LDA gives a substitutional B impurity at the Ge site in ordered Ge0.5Si0.5O2 (space group P-421m) (1 of 4 replaced) a theoretical widest band gap in the vicinity of the Fermi level of 3.594 eV and a theoretical energy separation between the highest filled and lowest empty states of 0.000 eV.
LDA predicts that a sheet of HfSSe (space group P2/m) (2 layers) has an ionization potential (IP) of 5.97 eV.
r2SCAN gives rutile WO2 (space group P42/mnm) a unit-cell parameter a of 4.979 angstrom and a unit cell dimension c of 2.685 angstrom.
PBEsol gives a (11-20) slab of ordered AlP0.75As0.25 (space group R3m) (9.8 Å thick) an electron affinity of 4.77 eV.
PBE0@PBE gives a two-dimensional crystal of 1T-SnSe2 (N = 2 layers) an ionization potential (IP) of 6.76 eV.
PBE predicts that MnFeNi2 (space group P4mm) has an atomic volume of 11.0 Å3/atom.
r2SCAN gives the (100) surface of InGaAl2N4 (space group I-4) (9.0 Å film) a theoretical lowest direct bandgap of 0.810 eV.
vdW-DF-cx predicts that Ga2NP (space group R3m) has a density of electronic states g(E) within roughly 0.2 eV on either side of the Fermi level of 0.076 states/eV per atom.
rev-vdW-DF2 gives a (100) slab of iridium platinum silicide IrPtSi2 (space group Pmn21) (5.3 Å thick) a surface energy of 2.19 J/m2.
SCAN gives a two-dimensional crystal of ScBiSb2Se2Te4 (remark: doubtful) an ionization potential (IP) of 5.58 eV.
PBE predicts that the (11-20) surface of AgSbSeTe (space group P3m1) (6.4 Å film) has an ionization potential (IP) of 4.62 eV.
HSE06@PBE gives a (111) slab of vacancy-ordered double perovskite Cs2TeCl6 (space group Fm-3m) (12.1 Å thick) an electron affinity of 3.06 eV.
PBE+D3(BJ) predicts that Si substituting for P in TiPI (space group P3m1) (1 in 9) has a unit-cell parameter a of 3.621 angstrom, a unit cell dimension c of 5.973 angstrom, a doped-site bond distance d_avg, averaged over the 3 nearest neighbours of 2.525 angstrom and a change in average atomic volume of -1.264 %.
PBEsol predicts that TiPdSi2 (space group Pmc21) has a unit-cell parameter a of 3.728 angstrom, a unit cell dimension b of 4.758 angstrom, a unit cell dimension c of 6.526 angstrom, a theoretical density of 6.039 g/cc, an average distance from each atom to its closest neighbor of 2.441 angstrom and a minimum distance between any two atoms of 2.435 angstrom.
PBEsol gives a (101) slab of Hf2N2O (space group I4/mmm) (11.2 Å thick) an ionization potential (IP) of 5.05 eV.
PBE gives ordered Sc0.75Al0.25N (space group Pm-3m) a VRH shear modulus G of 158.9 GPa, a Hill Young's modulus EH of 377.7 GPa, an excess enthalpy over a mechanical mixture of Fm-3m ScN and Fm-3m AlN of 120.9 meV/atom, a Voigt-Reuss-Hill Poisson ratio ν_VRH of 0.189, a longitudinal sound speed in the polycrystalline material of 9.976 km s⁻¹ and a speed of sound (shear waves, polycrystal) of 6.179 km s⁻¹.